{"formula": "zirconium", "sg": "P63/mmc, no. 194", "case": "substitutional Hf solute on the Zr site at the (0001) deformation fault (I2)", "xc": "RPBE on r2SCAN geometries", "remark": "not checked against measurements", "segregation energy at the site closest to the fault plane (negative = bound) [eV]": 0.010, "E_seg at the most stable site near the fault, negative for binding [eV]": 0.003}
{"formula": "nickel monoaluminide", "sg": "Pm-3m, no. 221", "case": "Fe substituting for Ni at the (110) antiphase boundary, displacement vector 1/2[1-11], after lateral displacement from the ideal structure", "xc": "DFT-r2SCAN", "remark": "not checked against measurements", "segregation energy at the site closest to the fault plane (negative = bound) [eV]": 0.130, "E_seg at the most stable site near the fault, negative for binding [eV]": -0.004}
{"formula": "ruthenium aluminide", "sg": "Pm-3m, no. 221", "case": "Ge substituting for Ru at the (110) antiphase boundary, displacement vector 1/2[1-11], after lateral displacement from the ideal structure", "xc": "PBEsol on r2SCAN geometries", "remark": "not checked against measurements; the reference site may not be converged", "segregation energy at the site closest to the fault plane (negative = bound) [eV]": -0.076}
{"formula": "silicon carbide", "sg": "F-43m, no. 216", "case": "N substituting for C at the (111) coherent twin boundary, rotation-type twin, total supercell charge +1", "xc": "DFT-r2SCAN", "remark": "not checked against measurements", "dopant segregation energy at the site closest to the fault plane, taken from the side of the polar fault with the lower dopant energy, negative values meaning segregation is favored [eV]": 0.037, "dopant segregation energy at the most favorable site near the fault, taken from the side of the polar fault with the lower dopant energy, negative values meaning segregation is favored [eV]": 0.012}
{"formula": "silicon", "sg": "Fd-3m, no. 227", "case": "Ge substituting for Si at the (111) coherent twin boundary, q = 0", "xc": "PBEsol on rescaled r2SCAN geometries (VASP)", "remark": "not checked against measurements", "segregation energy at the site closest to the fault plane (negative = bound) [eV]": -0.013}
{"formula": "gallium phosphide", "sg": "F-43m, no. 216", "case": "Si substituting for P at the (110) antiphase boundary, with an in-plane translation away from the ideal structure, q = -1", "xc": "r2SCAN (VASP)", "remark": "not checked against measurements; the reference site may not be converged", "segregation energy at the site closest to the fault plane (negative = bound) [eV]": -0.522}
{"formula": "germanium", "sg": "Fd-3m, no. 227", "case": "boron replacing germanium at the intrinsic stacking fault on the (111) plane, q = -1", "xc": "HSE06 on r2SCAN geometries (VASP)", "remark": "not checked against measurements", "segregation energy at the site closest to the fault plane (negative = bound) [eV]": 0.074, "E_seg at the most stable site near the fault, negative for binding [eV]": 0.014}
{"formula": "Ir", "sg": "Fm-3m", "case": "interstitial He at the coherent twin boundary on (111)", "xc": "PBEsol on r2SCAN geometries", "remark": "not checked against measurements", "E_seg at the most favorable fault site, negative for attraction to the fault [eV]": -0.091}
{"formula": "ruthenium", "sg": "Fm-3m, no. 225", "case": "beryllium replacing ruthenium at the intrinsic stacking fault on the (111) plane", "xc": "PBEsol on rescaled r2SCAN geometries (VASP)", "remark": "not checked against measurements", "segregation energy at the site closest to the fault plane (negative = bound) [eV]": 0.121, "E_seg at the most stable site near the fault, negative for binding [eV]": -0.066}
{"formula": "molybdenum", "sg": "Im-3m, no. 229", "case": "S substituting for Mo at the (112) coherent twin boundary", "xc": "RPBE on r2SCAN geometries", "remark": "not checked against measurements", "segregation energy at the site closest to the fault plane (negative = bound) [eV]": -0.203, "E_seg at the most stable site near the fault, negative for binding [eV]": -0.559}
{"formula": "TaSi2", "sg": "P6222", "case": "V on Ta's site at the stacking fault on (0001), with a shift of 1/6[2-1-10]", "xc": "RPBE on r2SCAN geometries", "remark": "not checked against measurements", "segregation energy at the site closest to the fault plane (negative = bound) [eV]": 0.173, "E_seg at the most stable site near the fault, negative for binding [eV]": 0.030}
{"formula": "gallium arsenide", "sg": "F-43m, no. 216", "case": "tin replacing arsenic at the intrinsic stacking fault on the (111) plane, q = -1", "xc": "PBEsol on rescaled r2SCAN geometries (VASP)", "remark": "not checked against measurements; uncertain by about 0.005 eV from the potential step across the fault", "dopant segregation energy at the site closest to the fault plane, taken from the side of the polar fault with the lower dopant energy, negative values meaning segregation is favored [eV]": -0.009}
{"formula": "substitutional O at the Rh site 0.2 Å below the Al/Rh-terminated RhAl(110) surface", "case": "O displaced from the lattice site after relaxation", "xc": "rev-vdW-DF2", "remark": "this method missed its lab check on pure metals; metastable, as the impurity lies lower away from the site; reference state: run without spin, though it may be magnetic", "energy change on moving the impurity to this site from an equivalent site 4.3 Å below the surface [eV]": -1.16}
{"formula": "copper", "sg": "Fm-3m, no. 225", "case": "interstitial fluorine atom at an extrinsic-type stacking fault lying in the (111) plane", "xc": "DFT-r2SCAN", "remark": "not checked against measurements", "E_seg at the most favorable fault site, negative for attraction to the fault [eV]": -0.157}
{"formula": "zinc oxide", "sg": "P63mc, no. 186", "case": "substitutional Hg solute on the Zn site at the (0001) deformation fault (I2), q = 0", "xc": "HSE06 on r2SCAN geometries", "remark": "not checked against measurements", "segregation energy at the site closest to the fault plane (negative = bound) [eV]": -0.078}
{"formula": "indium arsenide", "sg": "F-43m, no. 216", "case": "As substituting for In at the (110) antiphase boundary, with an in-plane translation away from the ideal structure, q = 0", "xc": "DFT-r2SCAN", "remark": "not checked against measurements", "segregation energy at the site closest to the fault plane (negative = bound) [eV]": -0.438}
{"formula": "Ta", "sg": "Im-3m", "case": "Mn on Ta's site at the coherent twin boundary on (112), after sliding sideways from the ideal structure", "xc": "PBEsol on r2SCAN geometries", "remark": "not checked against measurements; the reference site may not be converged; this method finds another magnetic state", "segregation energy at the site closest to the fault plane (negative = bound) [eV]": 0.084}
{"formula": "N substituting for one Al atom in the outermost atomic layer of Al-terminated θ-CuAl2(001)", "case": "N displaced from the lattice site after relaxation", "xc": "rev-vdW-DF2", "remark": "this method missed its lab check on pure metals; reference state: metastable, as a structure with a displaced host atom lies lower", "energy change on moving the impurity to this site from an equivalent site 4.7 Å below the surface [eV]": -0.42}
{"formula": "titanium disilicide", "sg": "Fddd, no. 70", "case": "substitutional Pd on the Ti site at a stacking fault on the (001) plane, R = 1/4[110], b < a < c setting", "xc": "RPBE on r2SCAN geometries", "remark": "not checked against measurements", "segregation energy at the site closest to the fault plane (negative = bound) [eV]": -0.207}
{"formula": "one ruthenium atom incorporated on the cobalt sublattice of CoSi2 at 0.7 Å below the silicon-terminated (111) face", "xc": "RPBE on rescaled rev-vdW-DF2 geometries", "remark": "the same calculation in rev-vdW-DF2 missed its lab check on pure metals; the thin clean slab is slightly more stable with its upper planes slid; reference state: a whole plane shifted sideways, so it may depend on the slab's size", "energy change on moving the impurity to this site from an equivalent site 3.8 Å below the surface [eV]": -0.30}
{"formula": "substitutional Hf at a top-layer Ni site of the Ni-terminated δ-Ni2Si(100) surface", "case": "axes chosen so that b < a < c", "xc": "RPBE on rescaled rev-vdW-DF2 geometries", "remark": "the same calculation in rev-vdW-DF2 missed its lab check on pure metals", "energy change on moving the impurity to this site from an equivalent site 4.4 Å below the surface [eV]": -0.16}
{"formula": "zinc telluride", "sg": "F-43m, no. 216", "case": "interstitial hydrogen at a coherent (111) twin boundary, rotation-type twin, total supercell charge +1", "xc": "HSE06 on r2SCAN geometries", "remark": "not checked against measurements", "minimum segregation energy over sites in the planar fault, for the side of the polar fault on which the defect has the lower energy, negative if bound to the fault [eV]": -0.017}
{"formula": "one aluminum atom incorporated on the silicon sublattice of ScSi at 0.4 Å below the scandium-terminated (010) face", "case": "axes c < a < b", "xc": "r2SCAN+rVV10 on rescaled rev-vdW-DF2 geometries", "remark": "the same calculation in rev-vdW-DF2 missed its lab check on pure metals; run without spin, though it may be magnetic; reference state: run without spin, though it may be magnetic", "energy change on moving the impurity to this site from an equivalent site 5.4 Å below the surface [eV]": -0.29}
{"formula": "rhodium", "sg": "Fm-3m, no. 225", "case": "gold replacing rhodium at the intrinsic stacking fault on the (111) plane", "xc": "RPBE on r2SCAN geometries", "remark": "not checked against measurements", "segregation energy at the site closest to the fault plane (negative = bound) [eV]": -0.030}
{"formula": "scandium trialuminide", "sg": "Pm-3m, no. 221", "case": "Zr substituting for Sc at the (111) coherent twin boundary", "xc": "RPBE on r2SCAN geometries", "remark": "not checked against measurements; the reference site may not be converged", "segregation energy at the site closest to the fault plane (negative = bound) [eV]": 0.072, "E_seg at the most stable site near the fault, negative for binding [eV]": 0.036}
{"formula": "Ag", "sg": "Fm-3m", "case": "Al on Ag's site at the top of the slip by 1/6[11-2] on (111)", "xc": "PBEsol on r2SCAN geometries", "remark": "not checked against measurements", "segregation energy at the site closest to the fault plane (negative = bound) [eV]": -0.013, "E_seg at the most stable site near the fault, negative for binding [eV]": 0.003}
{"formula": "gallium nitride", "sg": "F-43m, no. 216", "case": "calcium replacing gallium at the intrinsic stacking fault on the (111) plane, q = -1", "xc": "DFT-r2SCAN", "remark": "not checked against measurements", "dopant segregation energy at the site closest to the fault plane, taken from the side of the polar fault with the lower dopant energy, negative values meaning segregation is favored [eV]": -0.062}
{"formula": "indium phosphide", "sg": "F-43m, no. 216", "case": "Fe substituting for In at the (110) antiphase boundary, with an in-plane translation away from the ideal structure, q = 0", "xc": "PBEsol on r2SCAN geometries", "remark": "not checked against measurements; the reference site may not be converged; a structure wasn't relaxed in its final electronic state", "segregation energy at the site closest to the fault plane (negative = bound) [eV]": -0.027, "E_seg at the most stable site near the fault, negative for binding [eV]": -0.058}
{"formula": "BN", "sg": "F-43m", "case": "N vacancy at the coherent twin boundary on (111), a rotation twin, charge +1", "xc": "PBEsol on r2SCAN geometries", "remark": "not checked against measurements", "dopant segregation energy at the site closest to the fault plane, taken from the side of the polar fault with the lower dopant energy, negative values meaning segregation is favored [eV]": 0.198, "dopant segregation energy at the most favorable site near the fault, taken from the side of the polar fault with the lower dopant energy, negative values meaning segregation is favored [eV]": 0.045}
{"formula": "Ni substituting for one Si atom in the top layer of the Co/Si-terminated CoSi(100) surface", "xc": "BEEF-vdW on rescaled rev-vdW-DF2 geometries", "remark": "the same calculation in rev-vdW-DF2 missed its lab check on pure metals; magnetic, but relaxed without spin", "energy change on moving the impurity to this site from an equivalent site 4.4 Å below the surface [eV]": 0.01}
{"formula": "tungsten", "sg": "Im-3m, no. 229", "case": "substitutional Ga on the W site at the maximum of the generalized stacking fault energy (GSFE) curve for 1/2[1-11] slip on the (110) plane", "xc": "DFT-r2SCAN", "remark": "not checked against measurements", "segregation energy at the site closest to the fault plane (negative = bound) [eV]": -0.828, "Δγ per 1% of sites (dilute random solution estimate) [mJ/m²]": -34.8}
{"formula": "gallium antimonide", "sg": "F-43m, no. 216", "case": "cadmium replacing gallium at the intrinsic stacking fault on the (111) plane, q = -1", "xc": "PBEsol on r2SCAN geometries", "remark": "not checked against measurements", "dopant segregation energy at the site closest to the fault plane, taken from the side of the polar fault with the lower dopant energy, negative values meaning segregation is favored [eV]": -0.003}